Computed values

rhombohedral perovskite LAO, complex formed by a F atom occupying an O lattice site and a N atom occupying an O lattice site, most stable geometry for each charge state / DFT-HSE06 (remark: rough, as the host's stress is far from linear; the supercell may bias an open shell's anisotropy; its two charges lie on unlike sites or axes; it may have changed its form; not checked against measurements) / transition level above the valence band top at -2% biaxial strain in the (001) plane (+1/0): 1.843 eV